Within DFT-r2SCAN, a substitutional palladium impurity at the zinc site in ordered Mg0.125Zn0.875Se (space group F-43m, cubic) (an ordered alloy, on the 4b site with 4 Se neighbours at a mean 2.47 Å) is found to have a Pd–Se nearest-neighbour bond length for charge 0 of 2.53 Å, a Pd off-site displacement, q = 0 of 0.08 Å, a Pd–Se nearest-neighbour bond length for charge -1 of 2.51 Å and a Pd off-site displacement, q = -1 of 0.04 Å.